Computed values

rev-vdW-DF2//r²SCAN+rVV10 gives MoCl5 adsorbed on a full inhibitor layer of 2,2,6,6-tetramethyl-3,5-heptanedione (enol) (bound by Hthd + NH2* → C11H19O2* + NH3; 1.7 per nm²) on a-Si₃N₄ with 4.3 NH₂/nm² and 4.3 NH/nm² (in-plane cell area 1.16 nm²) (remark: not checked against measurements; its electronic state is in doubt; one patch of a glass that a learned potential made; the slab has a lower form) an E_ads of the molecule (negative = bound) of -0.70 eV.

ωB97M-V//r²SCAN+rVV10 predicts that tricarbonyl(trimethylenemethane)ruthenium adsorbed on a full inhibitor layer of aniline (bound by aniline → C6H6N* + H*; 1.4 per nm²) on dried a-SiO₂ substrate with strained Si exposed at the surface and free OH at 1.4 groups/nm² (in-plane cell area 1.45 nm²) (remark: not checked against measurements; one patch of a glass that a learned potential made; the slab has a lower form) has an E_ads of the molecule (negative = bound) of -0.71 eV.

rev-vdW-DF2//r²SCAN+rVV10 predicts that MoCl5 adsorbed on a full inhibitor layer of butanethiol (bound by BuSH → C4H9S* + ½ H2; 5.9 per nm²), less one molecule per cell, on bare Mo(110) surface (in-plane cell area 1.54 nm²) (remark: not checked against measurements; it binds more strongly between the inhibitors; the adsorbed precursor is ionized, so this holds only at about one per cell) has an E_ads of the molecule (negative = bound) of -1.70 eV.

optB88-vdW//r²SCAN+rVV10 gives tetrakis(dimethylamido)hafnium adsorbed on a full inhibitor layer of acetic acid (bound by AcOH → C2H3O2* + ½ H2; 7.6 per nm²), less one molecule per cell, on bare Ru(0001) (1.57 nm² cell) (remark: not checked against measurements) an E_ads of the molecule (negative = bound) of -0.79 eV.

r²SCAN+rVV10 predicts that HfCl4 adsorbed on native oxide of Co metal (wurtzite CoO(0001) model, 5.7 bridging OH groups per nm²) (in-plane cell area 1.40 nm²) (remark: not checked against measurements; includes a rearrangement of the surface) has an E_ads of the molecule (negative = bound) of -3.05 eV.

optB88-vdW//r²SCAN+rVV10 gives bis(ethylcyclopentadienyl)ruthenium adsorbed on a full inhibitor layer of iodoethane (bound by EtI → C2H5* + I*; 2.7 per nm²) on bare Cu(111) surface (in-plane cell area 1.48 nm²) (remark: not checked against measurements) an E_ads of the molecule (negative = bound) of -0.88 eV.

optB88-vdW//r²SCAN+rVV10 gives SiHCl3 adsorbed on clean p(2×2)-reconstructed Si(100) surface with asymmetric dimers (in-plane cell area 1.18 nm²) (remark: not checked against measurements) an E_ads of the molecule (negative = bound) of -0.54 eV.

r²SCAN+rVV10 gives Si3H8 adsorbed on a-Al₂O₃ slab with 7.2 surface OH per nm² (in-plane cell area 1.11 nm²) (remark: not checked against measurements; includes a surface proton's move; one patch of a glass that a learned potential made; the slab has a lower form) an E_ads of the molecule (negative = bound) of -0.83 eV.

rev-vdW-DF2//r²SCAN+rVV10 predicts that HfCl4 adsorbed on a full inhibitor layer of methanethiol (bound by MeSH → CH3S* + ½ H2; 8.1 per nm²), less one molecule per cell, on bare W(110) surface (in-plane cell area 1.48 nm²) (remark: not checked against measurements; the reference layer relaxed to a lower form) has an E_ads of the molecule (negative = bound) of -0.36 eV.

r²SCAN+rVV10 gives (2,4-dimethylpentadienyl)(ethylcyclopentadienyl)ruthenium adsorbed on a full inhibitor layer of butanethiol (bound by BuSH → C4H9S* + ½ H2; 5.6 per nm²), less one molecule per cell, on bare TiN(100) surface (in-plane cell area 1.78 nm²) (remark: not checked against measurements; its electronic state is in doubt; the reference layer relaxed to a lower form) an E_ads of the molecule (negative = bound) of -0.59 eV.

HSE06-D3(BJ)//r²SCAN+rVV10 predicts that dimethylbis(methylcyclopentadienyl)hafnium adsorbed on a full inhibitor layer of aniline (bound by aniline + OH* → C6H6N* + H2O; 4.2 per nm²), less one molecule per cell, on amorphous HfO2 with 6.7 OH per nm² (1.19 nm² cell) (remark: not checked against measurements; one patch of a glass that a learned potential made) has an E_ads of the molecule (negative = bound) of -0.90 eV.

HSE06-D3(BJ)//r²SCAN+rVV10 gives MoOCl4 adsorbed on AlN(0001), with NH2 on three in four of the top Al atoms and NH3 on the rest (1.00 nm² cell) (remark: not checked against measurements; an electron probably moves on adsorption; its electronic state is in doubt; the adsorbed molecule is an ion; the polar slab has an unscreened field) an E_ads of the molecule (negative = bound) of -0.74 eV.

HSE06-D3(BJ)//r²SCAN+rVV10 gives H2 adsorbed on a full inhibitor layer of bis(dimethylamino)dimethylsilane (bound by SiMe2(NMe2)2 + H* → SiC4H12N* + C2H7N; 2.3 per nm²) on hydroxylated m-ZrO₂(1̄11) with 4.5 bridging OH/nm² (in-plane cell area 1.33 nm²) (remark: r2SCAN+rVV10 missed its lab check on layers' densities and losses) an E_ads of the molecule (negative = bound) of -0.14 eV.

optB88-vdW//r²SCAN+rVV10 gives Mo(C6H6)2 adsorbed on bare Co(0001) surface (in-plane cell area 0.84 nm²) (remark: not checked against measurements; a structure isn't fully relaxed; crowded by its periodic images; the adsorbed molecule has a nearly broken bond) an E_ads of the molecule (negative = bound) of -2.08 eV.

rev-vdW-DF2//r²SCAN+rVV10 gives tricarbonyl(trimethylenemethane)ruthenium adsorbed on a full inhibitor layer of bis(dimethylamino)dimethylsilane (bound by SiMe2(NMe2)2 + H* → SiC4H12N* + C2H7N; 1.9 per nm²), less one molecule per cell, on disordered RuO₂/Ru(0001) with 3.8 OH nm⁻², a stand-in for ruthenium's native oxide (in-plane cell area 1.57 nm²) (remark: not checked against measurements; its electronic state is in doubt; one patch of a glass that a learned potential made) an E_ads of the molecule (negative = bound) of -0.68 eV.

optB88-vdW//r²SCAN+rVV10 predicts that MoCl5 adsorbed on a full inhibitor layer of trimethoxy(propyl)silane (bound by Si(nPr)(OMe)3 → SiC5H13O2* + CH3O*; 1.3 per nm²), less one molecule per cell, on clean C54-TiSi₂(001) (in-plane cell area 1.57 nm²) (remark: not checked against measurements; the slab has a lower form) has an E_ads of the molecule (negative = bound) of -7.58 eV.